Computed values

[PBEsol] YZnSi [I41md]: resistivity ρ at 300 K = 25.5 μΩ-cm